Simulation summary

monoanion [SnCl₃(OH)₂(H₂O)]⁻ in water solution, octahedral coordination, spin singlet / ωB97M-V/SMD//B3LYP-D4 with no outer waters / highest occupied MO energy: -10.240 eV / lowest unoccupied MO energy (orbital may be spatially diffuse): -0.028 eV / implicit solvation energy: -263.6 kJ mol⁻¹ / electric dipole moment μ (centre-of-mass origin): 7.49 D
aqueous [MoF4(OH)(H2O)]⁻, octahedral, triplet / ωB97M-V/SMD//B3LYP-D4 with no outer waters / highest occupied MO energy: -8.326 eV / lowest unoccupied MO energy (orbital may be spatially diffuse): 0.063 eV / implicit solvation energy: -348.3 kJ mol⁻¹ / electric dipole moment μ (centre-of-mass origin): 12.60 D
Hg(C₂H₅NO₂)(OH)⁺ (aq), distorted T-shaped, singlet, ligand bound by 1 amine N and 1 carboxyl O, protonated at carboxyl O; ligand, in any protonation state: glycinate / ωB97M-V/SMD//B3LYP-D4 with no outer waters / highest occupied MO energy: -11.094 eV / lowest unoccupied MO energy (orbital may be spatially diffuse): 0.189 eV / implicit solvation energy: -341.2 kJ mol⁻¹ / electric dipole moment μ (centre-of-mass origin): 11.24 D
aqueous [SeO(OH)2], trigonal pyramidal, singlet / ωB97M-V/SMD//B3LYP-D4 with no outer waters / highest occupied MO energy: -10.622 eV / lowest unoccupied MO energy (orbital may be spatially diffuse): 0.852 eV / implicit solvation energy: -85.9 kJ mol⁻¹ / total dipole moment: 5.19 D
Co(C₂H₄NO₂)(H₂O)₄⁺ (aq), octahedral, quartet, ligand bound by 1 O on N and 1 carbonyl O, protonated at amide N; ligand, in any protonation state: acetohydroxamate / ωB97M-V/SMD//B3LYP-D4 with no outer waters / highest occupied MO energy: -8.631 eV / lowest unoccupied MO energy (orbital may be spatially diffuse): 0.485 eV / implicit solvation energy: -336.4 kJ mol⁻¹ / electric dipole moment μ (centre-of-mass origin): 8.72 D
[Y(H₂PO₄)(H₂O)₇]²⁺ in aqueous solution, square antiprismatic, singlet, ligand bound by 1 phosphoryl O, protonated at phosphoryl O ×2; ligand, in any protonation state: phosphate / ωB97M-V/SMD//B3LYP-D4 with no outer waters / highest occupied MO energy: -10.897 eV / lowest unoccupied MO energy (orbital may be spatially diffuse): 0.319 eV / implicit solvation energy: -944.8 kJ mol⁻¹ / electric dipole moment μ (centre-of-mass origin): 18.97 D
[Ta(C₄H₅NO₄)(OH)₃] in aqueous solution, distorted octahedral, singlet, ligand bound by 1 amine N and 2 carboxyl O; ligand, in any protonation state: L-aspartate / ωB97M-V/SMD//B3LYP-D4 with no outer waters / highest occupied MO energy: -10.499 eV / lowest unoccupied MO energy (orbital may be spatially diffuse): 0.708 eV / implicit solvation energy: -163.4 kJ mol⁻¹ / total dipole moment: 11.71 D
In(SO₄)(H₂O)₅⁺ (aq), octahedral, singlet, ligand bound by 1 sulfuryl O; ligand, in any protonation state: sulfate / ωB97M-V/SMD//B3LYP-D4 with no outer waters / highest occupied MO energy: -10.238 eV / lowest unoccupied MO energy (orbital may be spatially diffuse): -0.027 eV / implicit solvation energy: -640.6 kJ mol⁻¹ / electric dipole moment μ (centre-of-mass origin): 31.55 D
aqueous [In(H3SiO4)2(H2O)4]⁺, octahedral, singlet, ligand bound by 2 O, protonated at O ×6; ligand, in any protonation state: silicate / ωB97M-V/SMD//B3LYP-D4 with no outer waters / highest occupied MO energy: -11.082 eV / lowest unoccupied MO energy (orbital may be spatially diffuse): 0.101 eV / implicit solvation energy: -453.5 kJ mol⁻¹ / electric dipole moment μ (centre-of-mass origin): 20.44 D
[Ga(NH₃)₅(H₂O)]3+ in water, octahedral coordination, spin singlet / ωB97M-V/SMD//B3LYP-D4 with no outer waters / highest occupied MO energy: -11.695 eV / lowest unoccupied MO energy (orbital may be spatially diffuse): 0.238 eV / implicit solvation energy: -1826.5 kJ mol⁻¹ / electric dipole moment μ (centre-of-mass origin): 1.66 D
[In(C₃H₆NO₂)(H₂O)₄]²⁺ in aqueous solution, octahedral, singlet, ligand bound by 1 amine N and 1 carboxyl O; ligand, in any protonation state: L-alaninate / ωB97M-V/SMD//B3LYP-D4 with no outer waters / highest occupied MO energy: -10.361 eV / lowest unoccupied MO energy (orbital may be spatially diffuse): -0.005 eV / implicit solvation energy: -1056.4 kJ mol⁻¹ / electric dipole moment μ (centre-of-mass origin): 21.09 D
[In(C₃H₁₁N₂)(OH)(H₂O)₄]3+ in water, octahedral, singlet, ligand bound by 1 amine N, protonated at amine N; ligand, in any protonation state: 1,3-diaminopropane / ωB97M-V/SMD//B3LYP-D4 with no outer waters / highest occupied MO energy: -11.175 eV / lowest unoccupied MO energy (orbital may be spatially diffuse): -0.010 eV / implicit solvation energy: -1743.4 kJ mol⁻¹ / electric dipole moment μ (centre-of-mass origin): 6.47 D
[Pb(C₂O₄)(H₂O)₂] in aqueous solution, distorted seesaw, singlet, ligand bound by 2 carboxyl O; ligand, in any protonation state: oxalate / ωB97M-V/SMD//B3LYP-D4 with no outer waters / highest occupied MO energy: -9.737 eV / lowest unoccupied MO energy (orbital may be spatially diffuse): 0.544 eV / implicit solvation energy: -279.8 kJ mol⁻¹ / total dipole moment: 24.29 D
aqueous [Ni(C7H3NO4)(H2O)3], octahedral, triplet, ligand bound by 2 carboxyl O and 1 ring N; ligand, in any protonation state: dipicolinate / ωB97M-V/SMD//B3LYP-D4 with no outer waters / highest occupied MO energy: -9.581 eV / lowest unoccupied MO energy (orbital may be spatially diffuse): 0.271 eV / implicit solvation energy: -228.5 kJ mol⁻¹ / total dipole moment: 9.27 D
Ta(OH)₄(H₂O)₂⁺ (aq), singlet with a distorted octahedral ligand arrangement / ωB97M-V/SMD//B3LYP-D4 with no outer waters / highest occupied MO energy: -11.487 eV / lowest unoccupied MO energy (orbital may be spatially diffuse): 0.539 eV / implicit solvation energy: -391.4 kJ mol⁻¹ / electric dipole moment μ (centre-of-mass origin): 14.19 D
monoanion [Cu(S₂O₃)(H₂O)₃]⁻ in water solution, roughly seesaw, singlet, ligand bound by 1 S; ligand, in any protonation state: thiosulfate / ωB97M-V/SMD//B3LYP-D4 with no outer waters / highest occupied MO energy: -8.132 eV / lowest unoccupied MO energy (orbital may be spatially diffuse): 0.565 eV / implicit solvation energy: -351.7 kJ mol⁻¹ / electric dipole moment μ (centre-of-mass origin): 18.21 D
[Ti(C₂H₇O₇P₂)(OH)(H₂O)₃]²⁺ in aqueous solution, octahedral, singlet, ligand bound by 2 phosphoryl O, protonated at alcohol O and phosphoryl O ×3; ligand, in any protonation state: 1-hydroxyethane-1,1-diphosphonate / ωB97M-V/SMD//B3LYP-D4 with no outer waters / highest occupied MO energy: -10.808 eV / lowest unoccupied MO energy (orbital may be spatially diffuse): -1.123 eV / implicit solvation energy: -905.4 kJ mol⁻¹ / electric dipole moment μ (centre-of-mass origin): 20.06 D
monoanion [AsO₂(H₃SiO₄)(OH)]⁻ in water solution, tetrahedral, singlet, ligand bound by 1 O, protonated at O ×3; ligand, in any protonation state: silicate / ωB97M-V/SMD//B3LYP-D4 with no outer waters / highest occupied MO energy: -10.446 eV / lowest unoccupied MO energy (orbital may be spatially diffuse): 0.557 eV / implicit solvation energy: -310.4 kJ mol⁻¹ / electric dipole moment μ (centre-of-mass origin): 8.05 D
MnCl(OH)(H₂O)₄⁺ (aq), quintet complex with an octahedral structure / ωB97M-V/SMD//B3LYP-D4 with no outer waters / highest occupied MO energy: -10.579 eV / lowest unoccupied MO energy (orbital may be spatially diffuse): -1.541 eV / implicit solvation energy: -345.0 kJ mol⁻¹ / electric dipole moment μ (centre-of-mass origin): 8.73 D
aqueous [Al(SO4)(H2O)5]⁺, octahedral, singlet, ligand bound by 1 sulfuryl O; ligand, in any protonation state: sulfate / ωB97M-V/SMD//B3LYP-D4 with no outer waters / highest occupied MO energy: -10.310 eV / lowest unoccupied MO energy (orbital may be spatially diffuse): 0.348 eV / implicit solvation energy: -612.3 kJ mol⁻¹ / electric dipole moment μ (centre-of-mass origin): 31.59 D
[Co(C₂H₄NO₂)(H₂O)₄]²⁺ in aqueous solution, octahedral, singlet, ligand bound by 1 amine N and 1 carboxyl O; ligand, in any protonation state: glycinate / ωB97M-V/SMD//B3LYP-D4 with no outer waters / highest occupied MO energy: -10.754 eV / lowest unoccupied MO energy (orbital may be spatially diffuse): -0.833 eV / implicit solvation energy: -1035.8 kJ mol⁻¹ / electric dipole moment μ (centre-of-mass origin): 16.89 D
[NbCl₅(H₂O)] in aqueous solution, octahedral coordination, spin singlet / ωB97M-V/SMD//B3LYP-D4 with no outer waters / highest occupied MO energy: -10.786 eV / lowest unoccupied MO energy (orbital may be spatially diffuse): -2.243 eV / implicit solvation energy: -51.0 kJ mol⁻¹ / total dipole moment: 6.61 D
[Ru(OH)(H₂O)₅]²⁺ in aqueous solution, S = 1/2 state in an octahedral environment / ωB97M-V/SMD//B3LYP-D4 with no outer waters / highest occupied MO energy: -9.672 eV / lowest unoccupied MO energy (orbital may be spatially diffuse): -0.816 eV / implicit solvation energy: -991.3 kJ mol⁻¹ / electric dipole moment μ (centre-of-mass origin): 8.97 D
[Ni(C₁₀H₁₂N₂O₈)(H₂O)]2− in water, octahedral, triplet, ligand bound by 2 amine N and 3 carboxyl O; ligand, in any protonation state: ethylenediaminetetraacetate / ωB97M-V/SMD//B3LYP-D4 with no outer waters (remark: a species may have a lower form) / highest occupied MO energy: -8.805 eV / lowest unoccupied MO energy (orbital may be spatially diffuse): 0.944 eV / implicit solvation energy: -755.6 kJ mol⁻¹ / electric dipole moment μ (centre-of-mass origin): 15.02 D
aqueous [Cu(C5H7O2)(H2O)], distorted T-shaped, singlet, ligand bound by 2 carbonyl O; ligand, in any protonation state: acetylacetonate / ωB97M-V/SMD//B3LYP-D4 with no outer waters / highest occupied MO energy: -8.045 eV / lowest unoccupied MO energy (orbital may be spatially diffuse): 0.625 eV / implicit solvation energy: -63.6 kJ mol⁻¹ / total dipole moment: 4.13 D
aqueous [TaF6]⁻, octahedral, singlet / ωB97M-V/SMD//B3LYP-D4 with no outer waters / highest occupied MO energy: -13.323 eV / lowest unoccupied MO energy (orbital may be spatially diffuse): 0.944 eV / implicit solvation energy: -190.4 kJ mol⁻¹ / electric dipole moment μ (centre-of-mass origin): 0.01 D
monoanion [RhCl₄(H₂O)₂]⁻ in water solution, octahedral coordination, spin singlet / ωB97M-V/SMD//B3LYP-D4 with no outer waters / highest occupied MO energy: -9.232 eV / lowest unoccupied MO energy (orbital may be spatially diffuse): -0.199 eV / implicit solvation energy: -277.8 kJ mol⁻¹ / electric dipole moment μ (centre-of-mass origin): 12.40 D
aqueous [Ga(C3H4N2)(OH)(H2O)4]²⁺, octahedral, singlet, ligand bound by 1 ring N, protonated at ring N; ligand, in any protonation state: imidazole / ωB97M-V/SMD//B3LYP-D4 with no outer waters / highest occupied MO energy: -9.648 eV / lowest unoccupied MO energy (orbital may be spatially diffuse): 0.337 eV / implicit solvation energy: -852.2 kJ mol⁻¹ / electric dipole moment μ (centre-of-mass origin): 3.81 D
[Ti(C₂O₄)₂(OH)₂]2− in water, distorted octahedral, singlet, ligand bound by 4 carboxyl O; ligand, in any protonation state: oxalate / ωB97M-V/SMD//B3LYP-D4 with no outer waters / highest occupied MO energy: -9.932 eV / lowest unoccupied MO energy (orbital may be spatially diffuse): 0.300 eV / implicit solvation energy: -720.7 kJ mol⁻¹ / electric dipole moment μ (centre-of-mass origin): 7.68 D
monoanion [Sc(OH)₄(H₂O)₂]⁻ in water solution, singlet with a distorted octahedral ligand arrangement / ωB97M-V/SMD//B3LYP-D4 with no outer waters / highest occupied MO energy: -9.897 eV / lowest unoccupied MO energy (orbital may be spatially diffuse): 0.660 eV / implicit solvation energy: -364.2 kJ mol⁻¹ / electric dipole moment μ (centre-of-mass origin): 12.79 D
aqueous [Al(C2HO4)(H2O)4]²⁺, octahedral, singlet, ligand bound by 2 carboxyl O, protonated at carboxyl O; ligand, in any protonation state: oxalate / ωB97M-V/SMD//B3LYP-D4 with no outer waters / highest occupied MO energy: -11.172 eV / lowest unoccupied MO energy (orbital may be spatially diffuse): -0.076 eV / implicit solvation energy: -1007.8 kJ mol⁻¹ / electric dipole moment μ (centre-of-mass origin): 19.27 D
Co(C₂H₆O₇P₂)(H₂O)₄⁺ (aq), octahedral, singlet, ligand bound by 2 phosphoryl O, protonated at alcohol O and phosphoryl O ×2; ligand, in any protonation state: 1-hydroxyethane-1,1-diphosphonate / ωB97M-V/SMD//B3LYP-D4 with no outer waters / highest occupied MO energy: -10.205 eV / lowest unoccupied MO energy (orbital may be spatially diffuse): -0.842 eV / implicit solvation energy: -383.7 kJ mol⁻¹ / electric dipole moment μ (centre-of-mass origin): 17.01 D